DFT results

reaction Cu(dmap)2* → Cu(CH3N(CH3)CH2C(CH3)O)(dmap)* + H* on Al/Cu-terminated θ-CuAl2(101), dmap: 1-dimethylamino-2-propoxide
functional: RPBE//rev-vdW-DF2
remark: the barrier may be far too high, as the path may not begin at the reactant's lowest pose; it probably has a faster way to split
TS energy vs. gas-phase reactant: -0.80 eV

reaction MoH2Cp2* → MoH2(Cp)* + (Cp)* on Mo(110) precovered with 10.3 CO per nm², 1.75 nm² of surface per periodic cell
functional: optB88-vdW//rev-vdW-DF2
remark: the same calculation in rev-vdW-DF2 missed its lab check on clean surfaces' barriers; the saddle has no imaginary mode on a rigid slab; any barrier to entering the layer is left out
TS energy vs. gas-phase reactant: -1.25 eV